First-principles data

ωB97X-V predicts that the gas-phase protolysis Ru(Me-amd)2(CO)2 + CH3CH(CH3)OH → Ru(CH3CH(CH3)O)(Me-amd)(CO)2 + HMe-amd (HMe-amd: N,N'-dimethylacetamidine, Me-amd: N,N'-dimethylacetamidinate) has a newly formed Ru–O bond distance in product 1 of 1.93 angstrom, a Mayer bond order of the new Ru-O bond in the first product of 0.78 and a Hirshfeld atomic charge of ruthenium in product 1 of 0.47 e.